Relaxed structures from a DFT study of the aqueous oxidation of the Si-H bond of Si(SiH3)F2-H (a cluster model of silicon) by H2SO5; 3 further explicit waters, its parts already together, multistep oxidation

They can include metastable forms and fragments. Learned potentials proposed many of the starting structures.

The reactants' complex (2 F, 12 H, 8 O, 1 S and 2 Si atoms, singlet), relaxed in B3LYP-D4 in a continuum of water:
25
pbc="F F F"
F -0.26 -2.148 2.75
Si 0.505 -0.882 2.07
F 1.986 -1.016 2.742
Si -0.478 1.122 2.774
H 0.68 -1.204 0.648
O -1.567 -1.642 -2.555
O -1.514 -1.699 -1.117
S -2.432 -0.488 -0.447
O -1.878 0.765 -0.963
O -2.145 -0.743 0.951
O -3.796 -0.714 -0.863
O 0.628 1.258 -1.432
O 2.034 1.273 0.714
O 1.034 -0.851 -2.889
H 0.486 1.85 3.641
H -1.702 0.838 3.564
H -0.813 1.974 1.611
H -0.639 -1.35 -2.763
H 1.203 1.269 -0.582
H 0.889 0.457 -1.999
H -0.336 1.099 -1.172
H 2.22 2.171 1.034
H 2.907 0.864 0.589
H 1.351 -0.689 -3.793
H 1.639 -1.513 -2.513

The products' complex (2 F, 12 H, 8 O, 1 S and 2 Si atoms, singlet), relaxed in B3LYP-D4 in a continuum of water:
25
pbc="F F F"
F -1.929 -1.427 -0.686
Si -0.409 -1.983 -0.78
F -0.581 -3.529 -0.348
Si 0.46 -1.78 -2.937
H 0.188 -1.111 1.281
O 0.491 -1.218 0.332
O 2.349 0.588 -0.333
S 1.664 2.028 -0.414
O 0.476 1.877 -1.254
O 1.312 2.392 0.972
O 2.7 2.868 -0.972
O -0.936 1.657 2.03
O -2.084 1.515 -0.224
O -0.409 -0.803 2.799
H -0.265 -2.73 -3.814
H 0.26 -0.387 -3.397
H 1.903 -2.114 -2.885
H 1.687 -0.1 -0.04
H -0.034 1.963 1.672
H -1.52 1.564 1.173
H -0.788 0.729 2.395
H -1.245 1.639 -0.727
H -2.361 0.604 -0.42
H 0.237 -0.885 3.521
H -1.165 -1.357 3.055

An intermediate (2 F, 12 H, 8 O, 1 S and 2 Si atoms, singlet), relaxed in B3LYP-D4 in a continuum of water:
25
pbc="F F F"
F 1.729 -1.077 -2.716
Si 1.397 -1.597 -1.186
F 2.461 -2.92 -1.329
Si -0.527 -2.931 -0.94
H 2.18 -1.002 -0.072
O 0.434 0.03 -0.88
O -0.643 0.294 -1.812
S -1.952 0.885 -0.991
O -2.205 -0.08 0.09
O -2.94 0.861 -2.042
O -1.565 2.187 -0.494
O 0.562 2.107 2.263
O -0.775 -0.112 2.188
O 1.595 2.073 -0.151
H -1.684 -2.493 -1.76
H -0.223 -4.34 -1.313
H -0.947 -2.935 0.488
H -0.044 2.853 2.419
H -1.343 -0.092 1.323
H 1.214 2.143 2.984
H 1.24 2.189 0.788
H -0.145 -0.854 2.114
H -0.234 0.755 2.245
H 1.33 2.857 -0.666
H 1.085 1.202 -0.549
